Q: What does r2SCAN give for YAl2 (yttrium dialuminide) in P6/mmm?
A: The length of lattice vector a is 4.515 Å, the c lattice constant is 3.580 Å, the mass per unit volume is 3.755 g cm⁻³, the mean nearest-neighbour (NN) spacing is 2.792 Å, the minimum first-shell distance around Y is 3.162 Å and the maximum distance from Y to its first-shell neighbors is 3.580 Å.
As measured, YAl2 (Fd-3m) has a density of 3.933 g/cm³ (X-ray density).

Q: What does N12 give for HfTe2 (hafnium(IV) telluride) in P6_3mc (under 1.5 GPa)?
A: The electronic density of states near the Fermi level (within about 0.2 eV) is 0.316 states/eV per atom.

Q: What does r2SCAN give for HfZrO4 (hafnium zirconate) in Pmn2_1 (+1.5% [100] uniaxial strain)?
A: The frequency of the lowest Γ-point optical mode (negative values denote imaginary frequencies) is 84.71 1/cm, the mean high-frequency relative permittivity is 5.530 and the static refractive index n(0) averaged over directions is 2.352.

Task: estimate the optB88-vdW result for LuScS2BrCl in Pmm2.
Answer: volume per atom 25 Å³ per atom